First-principles data

Within PET-MAD-S 1.6 (machine-learned potential), ScAl<sub>2</sub>Si<sub>2</sub> in P-3m1, No. 164 is found to have a VRH shear modulus G of 43.16 GPa, a Hill-averaged Young's modulus of 110.5 GPa, a single-crystal elastic constant C11 of 136.3 GPa, a single-crystal elastic constant C12 of 70.24 GPa, a single-crystal elastic constant C13 of 53.20 GPa and a single-crystal elastic constant C33 of 129.0 GPa.